Simulation summary

PBEsol+DMFT run on cubic Mn2CoIn (F-43m, no. 216), +2.4% biaxial strain in the (001) plane, other dimensions held finished: largest lasting magnetic moment of any d shell in the paramagnetic regime = 3.434 Bohr magnetons, highest instantaneous on-site magnetic moment of the d electrons = 3.618 Bohr magnetons
PBEsol+DMFT run on tetragonal Ni3Rh5 (P4/mmm, no. 123) finished: largest lasting magnetic moment of any d shell in the paramagnetic regime = 0.206 Bohr magnetons, highest instantaneous on-site magnetic moment of the d electrons = 1.301 Bohr magnetons, mass enhancement factor = 1.458
PBEsol+DMFT run on Ba2CoPtN (P4/mmm), at 4 GPa finished: largest lasting magnetic moment of any d shell in the paramagnetic regime = 1.650 Bohr magnetons, highest instantaneous on-site magnetic moment of the d electrons = 1.971 Bohr magnetons
PBEsol+DMFT run on Sr2Rh4NiP3 (P-4m2) finished: largest lasting magnetic moment of any d shell in the paramagnetic regime = 0.229 Bohr magnetons, highest instantaneous on-site magnetic moment of the d electrons = 1.187 Bohr magnetons, mass enhancement factor = 1.336
PBEsol+DMFT run on monoclinic FeCo2Ni (P2/m, no. 10) finished: largest lasting magnetic moment of any d shell in the paramagnetic regime = 1.980 Bohr magnetons, highest instantaneous on-site magnetic moment of the d electrons = 2.450 Bohr magnetons
PBEsol+DMFT run on tetragonal Sc2MnRuCo4C2 (I4/mmm, no. 139) finished: largest lasting magnetic moment of any d shell in the paramagnetic regime = 1.770 Bohr magnetons, highest instantaneous on-site magnetic moment of the d electrons = 2.449 Bohr magnetons
PBEsol+DMFT run on monoclinic NiIr2Se4 (C2/m, no. 12), -2.4% uniaxial strain along [001] finished: largest lasting magnetic moment of any d shell in the paramagnetic regime = 0.440 Bohr magnetons, highest instantaneous on-site magnetic moment of the d electrons = 1.044 Bohr magnetons, mass enhancement factor = 1.684
PBEsol+DMFT run on tetragonal MnRh2In (P4/mmm, no. 123), +1% biaxial strain in the (001) plane finished: largest lasting magnetic moment of any d shell in the paramagnetic regime = 4.021 Bohr magnetons, highest instantaneous on-site magnetic moment of the d electrons = 4.120 Bohr magnetons
PBEsol+DMFT run on cubic ZrCo5 (F-43m, no. 216), -2.4% uniaxial strain along [111] finished: largest lasting magnetic moment of any d shell in the paramagnetic regime = 1.381 Bohr magnetons, highest instantaneous on-site magnetic moment of the d electrons = 1.771 Bohr magnetons
PBEsol+DMFT run on trigonal Rh2In2Sn (P-3m1, no. 164) finished: largest lasting magnetic moment of any d shell in the paramagnetic regime = 0.048 Bohr magnetons, highest instantaneous on-site magnetic moment of the d electrons = 1.134 Bohr magnetons, mass enhancement factor = 1.077
PBEsol+DMFT run on tetragonal Co3Ni2 (P4/mmm, no. 123), +0.75% biaxial strain in the (110) plane finished: largest lasting magnetic moment of any d shell in the paramagnetic regime = 1.057 Bohr magnetons, highest instantaneous on-site magnetic moment of the d electrons = 1.678 Bohr magnetons, mass enhancement factor = 2.424
PBEsol+DMFT run on triclinic Pt7Ni4 (P-1, no. 2) finished: largest lasting magnetic moment of any d shell in the paramagnetic regime = 0.434 Bohr magnetons, highest instantaneous on-site magnetic moment of the d electrons = 1.062 Bohr magnetons, mass enhancement factor = 1.677
PBEsol+DMFT run on trigonal V2PdAsS4 (P312, no. 149) finished: largest lasting magnetic moment of any d shell in the paramagnetic regime = 0.189 Bohr magnetons, highest instantaneous on-site magnetic moment of the d electrons = 1.803 Bohr magnetons, mass enhancement factor = 1.207
PBEsol+DMFT run on tetragonal MgCoPt2B (P4/mmm, no. 123) finished: largest lasting magnetic moment of any d shell in the paramagnetic regime = 0.383 Bohr magnetons, highest instantaneous on-site magnetic moment of the d electrons = 1.415 Bohr magnetons, mass enhancement factor = 1.535
PBEsol+DMFT run on tetragonal RuNi6Cu (P4/mmm, no. 123) finished: largest lasting magnetic moment of any d shell in the paramagnetic regime = 0.409 Bohr magnetons, highest instantaneous on-site magnetic moment of the d electrons = 1.578 Bohr magnetons, mass enhancement factor = 1.784
PBEsol+DMFT run on trigonal Ti3IrCo2 (P-3m1, no. 164), +1% uniaxial strain along [1-100] finished: largest lasting magnetic moment of any d shell in the paramagnetic regime = 0.794 Bohr magnetons, highest instantaneous on-site magnetic moment of the d electrons = 1.619 Bohr magnetons, mass enhancement factor = 1.867
PBEsol+DMFT run on tetragonal MgVIr4Ga2 (P4/mmm, no. 123) finished: largest lasting magnetic moment of any d shell in the paramagnetic regime = 1.127 Bohr magnetons, highest instantaneous on-site magnetic moment of the d electrons = 1.992 Bohr magnetons, mass enhancement factor = 1.857
PBEsol+DMFT run on trigonal Pt3Pd2Cu (P-3m1, no. 164), at 3 GPa finished: largest lasting magnetic moment of any d shell in the paramagnetic regime = 0.103 Bohr magnetons, highest instantaneous on-site magnetic moment of the d electrons = 0.731 Bohr magnetons, mass enhancement factor = 1.071
PBEsol+DMFT run on Ti2AlN (P63/mmc), -0.75% biaxial strain in the (11-20) plane finished: largest lasting magnetic moment of any d shell in the paramagnetic regime = 0.076 Bohr magnetons, highest instantaneous on-site magnetic moment of the d electrons = 1.553 Bohr magnetons, mass enhancement factor = 1.162
PBEsol+DMFT run on tetragonal Hf2Ni2Au (P4/mbm, no. 127), -3% biaxial strain in the (100) plane finished: largest lasting magnetic moment of any d shell in the paramagnetic regime = 0.024 Bohr magnetons, highest instantaneous on-site magnetic moment of the d electrons = 1.027 Bohr magnetons, mass enhancement factor = 1.068
PBEsol+DMFT run on trigonal VSn3Se8 (P-3m1, no. 164), -0.75% biaxial strain in the (0001) plane finished: largest lasting magnetic moment of any d shell in the paramagnetic regime = 1.379 Bohr magnetons, highest instantaneous on-site magnetic moment of the d electrons = 2.130 Bohr magnetons, mass enhancement factor = 2.261
PBEsol+DMFT run on trigonal TaFeAgO6 (P312, no. 149) finished: largest lasting magnetic moment of any d shell in the paramagnetic regime = 2.862 Bohr magnetons, highest instantaneous on-site magnetic moment of the d electrons = 3.140 Bohr magnetons
PBEsol+DMFT run on TiGeSe (P4/nmm) finished: largest lasting magnetic moment of any d shell in the paramagnetic regime = 0.072 Bohr magnetons, highest instantaneous on-site magnetic moment of the d electrons = 1.573 Bohr magnetons, mass enhancement factor = 1.140
PBEsol+DMFT run on Mn2Al2Si (P-3m1) finished: largest lasting magnetic moment of any d shell in the paramagnetic regime = 1.572 Bohr magnetons, highest instantaneous on-site magnetic moment of the d electrons = 2.408 Bohr magnetons, mass enhancement factor = 3.273
PBEsol+DMFT run on orthorhombic Rh5Ag3 (Pmm2, no. 25) finished: largest lasting magnetic moment of any d shell in the paramagnetic regime = 0.254 Bohr magnetons, highest instantaneous on-site magnetic moment of the d electrons = 1.317 Bohr magnetons, mass enhancement factor = 1.328
PBEsol+DMFT run on orthorhombic Cr3Al2B2 (Cmmm, no. 65) (remark: not the ground state) finished: largest lasting magnetic moment of any d shell in the paramagnetic regime = 2.393 Bohr magnetons, highest instantaneous on-site magnetic moment of the d electrons = 2.906 Bohr magnetons
PBEsol+DMFT run on hexagonal LaCo (P63/mmc, no. 194), +1% biaxial strain in the (0001) plane finished: largest lasting magnetic moment of any d shell in the paramagnetic regime = 0.456 Bohr magnetons, highest instantaneous on-site magnetic moment of the d electrons = 1.480 Bohr magnetons, mass enhancement factor = 1.790
PBEsol+DMFT run on tetragonal HfCo8 (I4/mmm, no. 139) finished: largest lasting magnetic moment of any d shell in the paramagnetic regime = 0.703 Bohr magnetons, highest instantaneous on-site magnetic moment of the d electrons = 1.575 Bohr magnetons, mass enhancement factor = 2.115
PBEsol+DMFT run on monoclinic Zr4Fe2Pt2SbAs3 (C2, no. 5) finished: largest lasting magnetic moment of any d shell in the paramagnetic regime = 0.000 Bohr magnetons, highest instantaneous on-site magnetic moment of the d electrons = 1.677 Bohr magnetons
PBEsol+DMFT run on orthorhombic MgVO3 (Cmcm, no. 63), +0.8% biaxial strain in the (100) plane finished: largest lasting magnetic moment of any d shell in the paramagnetic regime = 1.012 Bohr magnetons, highest instantaneous on-site magnetic moment of the d electrons = 1.585 Bohr magnetons
PBEsol+DMFT run on TiOF2 (Cmmm), on the lattice of NbOF2 finished: largest lasting magnetic moment of any d shell in the paramagnetic regime = 0.029 Bohr magnetons, highest instantaneous on-site magnetic moment of the d electrons = 1.077 Bohr magnetons
PBEsol+DMFT run on trigonal MoW2S4Se2 (P-3m1, no. 164) finished: largest lasting magnetic moment of any d shell in the paramagnetic regime = 0.133 Bohr magnetons, highest instantaneous on-site magnetic moment of the d electrons = 1.781 Bohr magnetons, mass enhancement factor = 1.052